Simulation summary

compound & symmetry & case & functional & remark & result \\
\hline
hafnon (HfSiO4) & - & vanadium atom occupying a silicon lattice site & HSE06 & this method missed its lab check on levels & ZPL energy for electron capture by the +1 charge state 4.02 eV; reorganisation energy λ for electron capture by a centre of charge +1 1.29 eV; avg. phonon energy (e⁻ capture at q = +1) 101 meV; lower bound on the electron–phonon coupling strength (Huang–Rhys S) for electron capture at defect charge +1 12.8; classical barrier height E_b for radiationless electron capture at defect charge +1 1.46 eV; emission peak energy for radiative electron capture in charge state +1 2.74 eV \\
ordered Ga0.5Al0.5Sb & P-4m2, #115 & O_Sb, chemically ordered alloy & r2SCAN+rVV10 with HSE06 band edges & this method missed its lab check on levels & ZPL energy for electron capture by the 0 charge state 0.64 eV; reorganisation energy λ for electron capture by a centre of charge 0 0.58 eV; avg. phonon energy (e⁻ capture at q = 0) 15 meV; lower bound on the electron–phonon coupling strength (Huang–Rhys S) for electron capture at defect charge 0 38.0; classical barrier height E_b for radiationless electron capture at defect charge 0 0.00 eV \\
LiNbO3-type LiTaO3 & - & Ni_Li & r2SCAN with HSE06 band edges & a charge may not be stable; this method missed its lab check on levels & ZPL energy for electron capture by the +2 charge state 3.78 eV; reorganisation energy λ for electron capture by a centre of charge +2 1.26 eV; avg. phonon energy (e⁻ capture at q = +2) 69 meV; lower bound on the electron–phonon coupling strength (Huang–Rhys S) for electron capture at defect charge +2 18.3; classical barrier height E_b for radiationless electron capture at defect charge +2 1.26 eV; free-to-bound emission linewidth at 300 K (electron capture in charge state +2) 0.74 eV \\
InAl3P4 & P-43m & Li on Al's site, an ordered alloy & DD-RSH-CAM & - & ZPL energy for electron capture by the -1 charge state 1.62 eV; reorganisation energy λ for electron capture by a centre of charge -1 0.31 eV; avg. phonon energy (e⁻ capture at q = -1) 37 meV; lower bound on the electron–phonon coupling strength (Huang–Rhys S) for electron capture at defect charge -1 8.6; classical barrier height E_b for radiationless electron capture at defect charge -1 1.36 eV; emission peak energy for radiative electron capture in charge state -1 1.30 eV \\
B3 AlP & - & Mn_Al & DD-RSH-CAM & this method missed its lab check on levels & ZPL energy for electron capture by the 0 charge state 1.81 eV; reorganisation energy λ for electron capture by a centre of charge 0 0.18 eV; avg. phonon energy (e⁻ capture at q = 0) 45 meV; lower bound on the electron–phonon coupling strength (Huang–Rhys S) for electron capture at defect charge 0 4.0; classical barrier height E_b for radiationless electron capture at defect charge 0 3.67 eV; emission peak energy for radiative electron capture in charge state 0 1.63 eV \\
c-BN & - & Sr_B & HSE06 & not converged with the cell's size; not checked against measurements & ZPL energy for electron capture by the 0 charge state 3.83 eV; reorganisation energy λ for electron capture by a centre of charge 0 0.74 eV; avg. phonon energy (e⁻ capture at q = 0) 94 meV; lower bound on the electron–phonon coupling strength (Huang–Rhys S) for electron capture at defect charge 0 7.8; classical barrier height E_b for radiationless electron capture at defect charge 0 3.25 eV; emission peak energy for radiative electron capture in charge state 0 3.10 eV \\
ordered Mg0.25Zn0.75Se & P-43m, #215 & Ti_Mg, chemically ordered alloy & r2SCAN with HSE06 band edges & this method missed its lab check on levels & zero-phonon line energy E_ZPL for capture of a hole by the defect with charge 0 1.67 eV; Franck-Condon shift d_FC for capture of a hole by a center of charge 0 0.35 eV; mean phonon energy E_ph for capture of a hole by the 0 charge state 23 meV; lower bound on the HR factor for hole capture at charge 0 14.8; classical barrier for nonradiative hole capture in charge state 0 1.27 eV; 300 K emission peak width (FWHM) for capture of a VBM hole by the 0 charge state 0.33 eV \\
GaAl3P4 & P-43m & interstitial Si, an ordered alloy & DD-RSH-CAM & a lower state may be missing; a charge may not be stable; this method missed its lab check on levels & zero-phonon line energy E_ZPL for capture of a hole by the defect with charge +1 1.38 eV; Franck-Condon shift d_FC for capture of a hole by a center of charge +1 0.77 eV; emission peak energy for radiative hole capture in charge state +1 0.60 eV; 300 K emission peak width (FWHM) for capture of a VBM hole by the +1 charge state 0.48 eV \\
Ga7AlAs8 & F-43m & Pt on Al's site, an ordered alloy & r2SCAN with HSE06 band edges & - & zero-phonon line energy E_ZPL for capture of a hole by the defect with charge -1 0.79 eV; Franck-Condon shift d_FC for capture of a hole by a center of charge -1 0.08 eV; 300 K emission peak width (FWHM) for capture of a VBM hole by the -1 charge state 0.15 eV \\